First-principles data

When BeCo₂Mo₃C (Fd3̄m, cubic) (along: 1 0 0) is calculated with DFT (r2SCAN), the ideal tensile strength along ⟨100⟩ is 35.2 GPa and the critical tensile strain εc at peak stress is 16 %.